{"formula": "Mn₂InAl", "sg": "P4/mmm", "xc": "HSE06", "density of states within about 0.2 eV of the Fermi energy [states/eV per atom]": 0.391, "DOS spin polarization near E_F [%]": -53.57}
{"formula": "h-W₂N₃", "case": "under 1.5 GPa pressure", "xc": "r2SCAN+D3(BJ)", "density of states within about 0.2 eV of the Fermi energy [states/eV per atom]": 0.351}
{"formula": "Sc₃TiSn₂N₂", "sg": "P3m1", "case": "+0.8% (0001) biaxial strain", "xc": "r²SCAN", "density of states within about 0.2 eV of the Fermi energy [states/eV per atom]": 0.396, "energy relative to the unstrained structure [meV atom⁻¹]": 1.883, "mean in-plane normal stress in the tension-positive convention [GPa]": 2.211}
{"formula": "Ti₂ZrSe₂Te₄", "sg": "P3m1", "xc": "r2SCAN-L", "density of states within about 0.2 eV of the Fermi energy [states/eV per atom]": 0.539}
{"formula": "Fe4Co2PdNi", "sg": "P4mm", "xc": "PBEsol", "density of states within about 0.2 eV of the Fermi energy [states/eV per atom]": 0.948, "DOS spin polarization near E_F [%]": -68.23, "max. atomic spin moment m_s [μ_B]": 2.823}
{"formula": "ScZrCoSi₂", "sg": "C2/m", "xc": "AM05", "density of states within about 0.2 eV of the Fermi energy [states/eV per atom]": 0.574}
{"formula": "MoNiAg₂Al₆", "sg": "Amm2", "case": "-2% strain applied along the [100] axis", "xc": "PBEsol", "density of states within about 0.2 eV of the Fermi energy [states/eV per atom]": 0.338, "energy relative to the unstrained structure [meV atom⁻¹]": 2.149, "uniaxial stress σ (positive in tension) [GPa]": -2.427}
{"formula": "Fe₄Co₂PtNi₃", "sg": "Amm2", "case": "under 12 GPa pressure", "xc": "PBEsol", "density of states within about 0.2 eV of the Fermi energy [states/eV per atom]": 0.848, "DOS spin polarization near E_F [%]": -23.11, "max. atomic spin moment m_s [μ_B]": 2.583}